First-principles data

free-standing (010) slab of monoclinic (P21/c) HfO2 with 6 cation layers, 1 O per face in a 26 Å² surface unit cell, each replaced with 2 Cl | r2SCAN+rVV10 (remark: the same calculation in HSE06 missed its lab check; the k-mesh can miss a band edge) | ionisation energy (from the bulk band edge, mean of both faces): 8.61 eV
the reaction AlH2(Me-amd)* → AlH(Me-amd)* + H* on Al/Ir-terminated IrAl(110), Me-amd: N,N'-dimethylacetamidinate | r2SCAN+rVV10//rev-vdW-DF2 (remark: the same calculation in rev-vdW-DF2 missed its lab check) | energy of the transition state relative to the gas-phase reactant: -4.35 eV
Sn-for-In substitution with H introduced near the bixbyite In2O3(001)/amorphous Al2O3 heterointerface, in the bixbyite In2O3 region, d = 6.6 Å from interface 1 | HSE06 (remark: one site in one model; shallow levels aren't counted) | stable charge across the gap of bixbyite In2O3: 2 e
H-terminated Si(110) (one H per top-layer Si atom), reaction Si-H* + Si2H6 → Si-SiH3* + SiH4, 1.25 nm² surface unit cell | rev-vdW-DF2//r2SCAN+rVV10 (remark: r2SCAN+rVV10 missed its lab check on barriers) | activation barrier (from the adsorbed state): 2.32 eV | transition-state energy (relative to the separated reactants): 2.07 eV
AlCl3(ads) → AlCl2(ads) + Cl(ads) on the Ir(111) surface | r2SCAN+rVV10//rev-vdW-DF2 (remark: this method puts whole depositions too far uphill) | reaction energy (each species adsorbed separately): -0.09 eV
CoCp2 adsorbed on a free monolayer of h-BN, not dissociated, surface concentration 0.74E14 cm-2 | rev-vdW-DF2//r2SCAN+rVV10 (remark: not checked against measurements) | adsorption energy (negative if bound): -0.41 eV
m-ZrO2(-111), clean surface, reaction Zr* + SnCl4(g) → [1 Sn in Zr's place]* + ZrCl4(g) at a top Zr atom (originally bonded to 6 O), surface unit cell of 1.33 nm² | RPBE//r2SCAN+rVV10 (remark: not checked against measurements) | reaction energy of the conversion: 1.68 eV
SiHN(C(CH3)(NCH3))(CH3)* on Ni(111) | rev-vdW-DF2 | net Bader charge on the adsorbate: 0.35 e | work function change on adsorption (one adsorbate per 0.85 nm²): -1.82 eV | highest harmonic wavenumber of the adsorbate: 3078 cm-1
molybdenum (110) substrate carrying an adsorbed layer of atomic bromine, 1.12 nm² surface supercell | rev-vdW-DF2 (remark: at best metastable in rev-vdW-DF2; a forced packing, past saturation) | work function (12.5 per nm²): 5.42 eV | mean Bader charge per adsorbate (12.5 per nm²): -0.38 e
the gas-phase reaction Hf(MeCp)2(CH3)2 + cyclo[OSiH2OSiH2] → Hf(OSiH2OSiH2CH3)(MeCp)2(CH3), second reactant: a molecular model of a siloxane ring of two Si; surface modeled: silica | ωB97X-D3(BJ) | activation entropy at 298 K and 1 bar (from separated reactants, singlet path): -201.2 J/(mol K) | zero-point contribution to the activation enthalpy (from separated reactants, singlet path): 12.0 kJ/mol
polar orthorhombic (Pca21) Hf0.5Zr0.5O2 with Cd on 3.12% of the cation sites and compensating vacancies on 1.56% of the O sites, stress-free, one quasi-random Zr16Hf15CdO63 cell | PBEsol | mean static permittivity (at fixed strain): 24.2 | static permittivity along the long axis a (at fixed strain): 21.3 | static permittivity along b (at fixed strain): 26.1 | static permittivity along the polar axis c (at fixed strain): 25.2
the Si vacancy on Si-terminated C49 HfSi2(021), ideal cut | PBEsol (remark: the same calculation in r2SCAN missed its lab check on pure metals' adatoms; another, rearranged cut of this plane is lower; this ideal face wouldn't be stable in equilibrium) | migration barrier (along [100]): 1.09 eV | activation energy of diffusion, formation plus migration (along [100], stoichiometric crystal at 300 °C): 1.67 eV | migration barrier counted from the lowest metastable state on its path (along [100]): 0.89 eV | migration barrier (across [100]): 1.81 eV | activation energy of diffusion, formation plus migration (across [100], stoichiometric crystal at 300 °C): 2.39 eV